Simulation summary

Compound & Space group & Case & Method & Remark & Result \\
\hline
volume diffusion of Ti in BCC Mo & - & - & r2SCAN & this method missed its lab check & energy penalty for substitutional occupancy by Ti relative to its most stable state there 0.00 eV; excess energy of the Ti_Mo–V_Mo defect complex over the most favorable Ti state there 3.07 eV \\
acetic acid adsorbed on fluorinated anatase TiO2(101), with 5.2 terminal F and 5.2 bridging F per nm² & - & coverage 0.86 per nm², intact & HSE06-D3//r²SCAN+rVV10 & not checked against measurements & adsorption energy, defined as E(adsorbate/surface) − E(surface) − E(free adsorbate) -0.57 eV \\
amorphous InGaZnO4 with 6.9 OH per nm² & - & surface O atom (bonded to 2 H and 2 Zn; donating an H bond to F, donating an H bond to O; 0.1 Å below the adsorbate-free surface's top heavy atom) beside reacted MoF6 (turned into F6MoO (with O from the slab, on In and Zn)), coverage 0.86 per nm² & HSE06 ΔSCF on r²SCAN+rVV10 geometries & its lab check passed, but had no case like this; one small patch, and a learned potential made the glass; the surface is metastable, as it has a lower form; other products may be lower & O 1s BE (vs. E$_{vac}$ of the adsorbate-free surface, one-point calibration to experiment) 538.64 eV; O 1s CLS relative to the substrate component 4.11 eV \\
elementary step CH$_3$C* + * → CH$_3$* + C* on Ru(0001) & - & - & rev-vdW-DF2 & a stray imaginary mode, so a lower structure may lie near & C–C distance at the transition state (breaking bond) 2.08 Å; imaginary frequency of the transition state (magnitude, rigid slab) 429 cm-1; net Bader charge on the adsorbate in the activated complex -0.59 e; ZPE difference between transition state and initial state -0.07 eV \\
one added water molecule (whole or as two hydroxyls) in amorphous Ga-Zn oxide (Ga:Zn = 1:5) & - & at a site beside a void where it rests at charge 0 as two hydroxyls, with O bonded to Ga at 1.90 Å, Zn at 2.01 Å, Zn at 2.10 Å, and O bonded to Zn at 1.95 Å, Zn at 2.06 Å & r2SCAN & a learned potential made the glass; not checked against measurements, and a related check on crystals missed; one site in one model; includes a lasting rearrangement of the glass & E(2 OH) − E(intact molecule) -0.50 eV \\
oxygen vacancy (V_O) close to the interface between amorphous HfO$_2$ and amorphous In$_3$GaZn$_2$O$_8$ & - & 6.3 Å into the amorphous In3GaZn2O8 from interface 2, total charge +1, reaction: H in the O vacancy → the vacancy + H on a nearby anion & HISS + transition-state theory with a kT/h prefactor & one path at one site in one model; may include a change elsewhere in the stack; not checked against measurements & base-10 logarithm of the zero-point-corrected forward rate in s⁻¹ at 125 °C -8.5; base-10 logarithm of the zero-point-corrected forward rate in s⁻¹ at 400 °C 0.5 \\
a-Si$_3$N$_4$ slab terminated by NH$_2$ (4.3 nm⁻²) and NH (4.3 nm⁻²) & - & reaction C4H11O3Si* + H* → C4H10 + H2O3Si* at a full inhibitor layer of butyltrihydroxysilane (bound by Si(nBu)(OH)3 + NH2* → SiC4H11O3* + NH3; 3.4 per nm²), 1.16 nm² cell & r²SCAN+rVV10 & one patch of a glass that a learned potential made; the slab has a lower form & H–C separation at the saddle point for the bond that forms 1.44 Å; d$_{TS}$(Si–C) of the bond cleaved in the reaction 2.26 Å; d$_{TS}$(N–H) of the bond cleaved in the reaction 1.28 Å; lower bound on the imaginary frequency of the transition state 1361 cm-1; zero-point energy correction to the activation energy -0.12 eV \\
aqueous cleavage of the Ga-O bond of Ga(OH)2(H2O)-OZn(OH)(H2O)2 (a cluster model of an oxide of In, Ga, Zn or Sn, such as IGZO or ITO) by HF with H3O⁺ & - & 3 further explicit waters, etchant at 1 mol/L, its parts already together, a path on which the metal first binds the new group & PBE0-D3(BJ)/SMD//B3LYP-D4 & this method missed its lab check; the change with temperature is unreliable; the metal has fewer neighbors than in many solids, so may react far more easily than its film; the metal may hold too few waters; ωB97M-V's barriers on metals are below measured ones; forms with a further bridge, which can be much lower, were left out & per-bond log10 TST rate (rate in s⁻¹) for 1 M preassociated etchant at T = 80 °C 4.1 \\
atomic Cl adsorbed on α-cristobalite SiO2(101) with 2.4 OSiMe3 and 2.4 OH per nm² & - & coverage 0.61 per nm², reacted: on 1 Si, CH3 came loose from the slab, and in the surface 1 Si-C bond opened & rev-vdW-DF2//r²SCAN+rVV10 & not checked against measurements; one of several forms of this termination; other products may be lower & reaction energy for chemisorption from the gas, with reaction at the surface (negative = exothermic) -1.27 eV \\
cubic gold (Au) & Fm$\bar{3}$m & off-center S on the Au site & r2SCAN & not checked against measurements & relative formation energy of S (most stable site = 0) 0.00 eV \\
aqueous cleavage of the Si-O bond of Si(CH3)3-OSi(OH)3 (a cluster model of a silylated oxide or low-k film) by H3PO4 & - & 3 further explicit waters, etchant at 1 mol/L, direct path with no adduct & ωB97M-V/SMD//B3LYP-D4 & this method missed its lab check & relative electronic energy of the pre-reactive complex (separated reactants set to zero) -58.6 kJ mol⁻¹; electronic energy of the transition state relative to the separated reactants (Si-O forms, Si-O breaks and H transfer) 40.6 kJ/mol; relative electronic energy of the product complex (separated reactants set to zero) -55.8 kJ mol⁻¹ \\
the reaction AlH2(N(CH3)3)* → AlH2* + N(CH3)3* on W(110) & - & - & optB88-vdW//rev-vdW-DF2 & this method puts whole depositions too far uphill & ΔE$_r$ (each adsorbed species calculated separately) 0.43 eV \\
polar orthorhombic (Pca21) Hf0.5Zr0.5O2 with Bi on 18.8% of the cation sites and compensating vacancies on 4.69% of the O sites & - & stress-free, one quasi-random Hf13Zr13Bi6O61 cell, uniform polarization reversal with the polar and spacer layers swapping roles & r²SCAN+rVV10 & includes an atom's hop to another site & anion switching displacement relative to the cations (mean) 0.448 Å; effective anion charge averaged over the switching path -1.96 e \\
N on O's site in amorphous In-Ga-Zn oxide (In:Ga:Zn = 1:2:1) & - & at an O site originally bonded to Ga at 1.85 Å, Ga at 1.86 Å, In at 2.22 Å, Fermi level at the conduction band minimum, against ½N2 and ½O2 & HSE06 (relaxed in HSE06) & a learned potential made the glass; not checked against measurements, and a related check on crystals missed; one site in one model; includes a lasting rearrangement of the glass & E$_f$ (q = +1) 5.67 eV; E$_f$ (q = -1) 3.69 eV \\
fluorinated (111) facet of bixbyite In$_2$O$_3$ carrying 3.4 F per square nanometre & - & reaction In* + F* + HBr(g) → InBr* + HF(g) at a top In atom (originally bonded to 3 O and 3 F), 1.78 nm² cell & RPBE//r²SCAN+rVV10 & not checked against measurements & energy change on ligand uptake -0.31 eV \\
Y2CdGe2 & P4/mbm & r2SCAN structure & r²SCAN with spin–orbit coupling & - & resistivity–mean free path product for transport along a, constant-λ approximation 39.7 ×10⁻¹⁶ Ω m²; ρ₀λ product along c (constant mean free path approximation) 21.4 ×10⁻¹⁶ Ω m²; ρλ product (constant mean free path, from the direction-averaged conductivity) 30.9 ×10⁻¹⁶ Ω m² \\
Mo in place of one Si atom in the top plane of the Si-terminated hexagonal MoSi2(10-11) surface & - & - & r²SCAN+rVV10 on rescaled rev-vdW-DF2 geometries & the same calculation in rev-vdW-DF2 missed its lab check on pure metals & Mo_Si defect formation energy with chemical potentials from solid Mo and solid Si 1.78 eV; ΔE$_{seg}$ (this site minus the equivalent site at 4.5 Å depth) -0.66 eV \\
α-Al2O3 & R-3c & La on Al's site & DD-RSH-CAM & a charge may not be stable & ZPL energy for electron capture by the +1 charge state 8.02 eV; relaxation energy for electron capture in charge state +1 1.92 eV; mean energy of the phonons coupled to electron capture by a center of charge +1 84 meV; lower-bound Huang-Rhys factor for capture of an electron by the defect with charge +1 22.7; classical NMP barrier (e⁻ capture, initial charge state +1) 4.85 eV; E$_{em}$ (radiative e⁻ capture, initial charge +1) 6.10 eV \\
gaseous Mo(MeCp)(CO) & - & name: carbonyl(methylcyclopentadienyl)molybdenum & r²SCAN-D4//ωB97X-D3(BJ) & a ground state's spin is unsure & electronic energy of the sextet relative to the doublet 0.04 eV; electronic energy of the quartet relative to the doublet 0.30 eV \\
[Mn(C$_2$O$_4$)(H$_2$O)$_4$] dissolved in water & - & octahedral, sextet, ligand bound by 2 carboxyl O; ligand, in any protonation state: oxalate & B3LYP-D4/C-PCM with 12 explicit outer waters & - & mean Mn–O_carboxyl distance 2.183 Å; ⟨r(Mn–OH2)⟩ 2.228 Å; H-bond count with outer waters (solute as donor) 8; number of hydrogen bonds donated to the solute by outer-shell water molecules 7 \\
a-In-Ga-O (cation ratio In:Ga = 3:1) & - & In atom (with a share of the trapped electrons; neighbours O at 2.12, 2.22, 2.24, 2.27 and 2.61 Å; nearest metal In at 2.79 Å; 5.37 Å from the defect) at an O vacancy holding one H (charge -1; as H on metal; the missing O was bonded to 3 In and 1 Ga; nearest metals Ga at 1.6 Å, In at 2.3 Å, In at 2.6 Å, In at 3.0 Å and In at 3.6 Å) & r²SCAN ΔSCF & not checked against measurements; a learned potential made the glass; it may ionize in a larger cell; metals trap two of the electrons, and in HSE06 such forms are almost never as stable as charge +1; without the cell's charged background, about 0.2 eV higher per unit of positive charge & ΔE$_B$(In 3d) with respect to the pristine-film In average -0.45 eV \\
lone Nb atom on free-standing graphene with a 4-vacancy cluster comprising one C site and its three adjacent sites & - & - & HSE06+rVV10 on r²SCAN+rVV10 geometries & the same calculation in r2SCAN+rVV10 missed its lab check & E$_b$ at the lowest-energy site, relative to the free atom (positive = bound) 6.44 eV; energy change from an adatom on the pristine sheet to the most stable site -5.24 eV \\
reaction Ir(CH2CHCHCH2)Cp(g) + 18 HCOOH(g) → Ir(s) + 27 CO(g) + 29/2 H2(g) + 9 H2O(g) & - & - & CCSD(T) with measured sublimation enthalpies & - & ΔH_298K for the reaction 13.68 eV \\
the gas-phase dissociative electron attachment e⁻ + Mo(SiMe3)F5 → MoF5⁻ + SiMe3 & - & - & B2GP-PLYP-D3(BJ)//ωB97X-D3(BJ) & not checked against measurements; the neutral has a lower form & thermochemical threshold E$_{th}$(0 K) -1.70 eV \\